PET-MAD-S 1.6 (machine-learned potential) gives TiIrCu4 [F-43m, No. 216] a shear modulus (Hill average) of 88.14 GPa, a Young's modulus (Hill average) of 227.9 GPa, an elastic constant C11 of 313.8 GPa, an elastic constant C12 of 118.6 GPa, an elastic constant C44 of 82.35 GPa and a Poisson's ratio (Hill average) of 0.293.

MACE-MPA-0 (machine-learned potential) gives AgAlGeSeS3 [P1, No. 1] a shear modulus (Hill average) of 16.42 GPa, a Young's modulus (Hill average) of 42.50 GPa, a highest zone-centre vibration of the computed cell of 413.1 cm⁻¹, an energy of mixing from AgAlGeSe4 and AgAlGeS4 in the I-4 structure of 5.760 meV/atom, a Poisson's ratio (Hill average) of 0.294 and a longitudinal speed of sound in a polycrystal of 3.824 km/s.

PET-MAD-S 1.6 (machine-learned potential) predicts that Zr2Ti4CuAgN2 [I4/mmm, No. 139] has a shear modulus (Hill average) of 56.32 GPa, a Young's modulus (Hill average) of 150.4 GPa, a highest zone-centre vibration of the computed cell of 684.7 cm⁻¹, a Poisson's ratio (Hill average) of 0.335, a longitudinal speed of sound in a polycrystal of 5.970 km/s and a transverse speed of sound in a polycrystal of 2.971 km/s.

SevenNet-0 (machine-learned potential) gives RbVSe2 [I-4m2] a shear modulus (Hill average) of 9.54 GPa, a Young's modulus (Hill average) of 25.01 GPa, an elastic constant C11 of 39.01 GPa, an elastic constant C12 of 6.28 GPa, an elastic constant C13 of 17.73 GPa and an elastic constant C33 of 40.46 GPa.

PET-OMAD-S (machine-learned potential) predicts that RhF3 [R-3c, No. 167] has a shear modulus (Hill average) of 37.42 GPa, a Young's modulus (Hill average) of 93.56 GPa, an elastic constant C11 of 101.5 GPa, an elastic constant C12 of 19.43 GPa, an elastic constant C13 of 55.19 GPa and an elastic constant C33 of 119.5 GPa.

DFT (PBEsol) predicts that Ga2In3As3Sb2 [Imm2, No. 44] has a shear modulus (Hill average) of 26.22 GPa, a Young's modulus (Hill average) of 67.55 GPa, a Poisson's ratio (Hill average) of 0.288, a Vickers hardness (empirical estimate) of 3.959 GPa, a longitudinal speed of sound in a polycrystal of 3.973 km/s and a transverse speed of sound in a polycrystal of 2.166 km/s.

PET-MAD-S 1.6 (machine-learned potential) predicts that TiIrGe [F-43m, No. 216] has a shear modulus (Hill average) of 43.23 GPa, a Young's modulus (Hill average) of 118.3 GPa, an elastic constant C11 of 200.4 GPa, an elastic constant C12 of 125.2 GPa, an elastic constant C44 of 47.45 GPa and a Poisson's ratio (Hill average) of 0.369.

HSE06 hybrid DFT predicts that Mn2P [P4/nmm, No. 129] (remark: not the ground state; doubtful) has a shear modulus (Hill average) of 49.17 GPa, a Young's modulus (Hill average) of 120.0 GPa, an elastic constant C11 of 118.9 GPa, an elastic constant C12 of 35.88 GPa, an elastic constant C13 of 41.83 GPa and an elastic constant C33 of 177.7 GPa.